At the DFT-r2SCAN level, ZnCu4Sr2Si3 (P-4m2, #115) shows a hyperbolic spectral bandwidth Δ(ħω) of 0.00 eV and an average interband dielectric loss factor ε″ over the 800–2500 nm band of 28.

At the DFT-r2SCAN level, Zn8IrNi2 (C2/m, #12) shows a hyperbolic spectral bandwidth Δ(ħω) of 0.00 eV and an average interband dielectric loss factor ε″ over the 800–2500 nm band of 41.

At the DFT-r2SCAN level, PdPt9Sn2 (P4/mmm) shows a hyperbolic spectral bandwidth Δ(ħω) of 0.00 eV and an average interband dielectric loss factor ε″ over the 800–2500 nm band of 47.

According to DFT-r2SCAN, YLaS2 (P4/mmm, #123) has a hyperbolic spectral bandwidth Δ(ħω) of 0.00 eV and an average interband dielectric loss factor ε″ over the 800–2500 nm band of 3.2.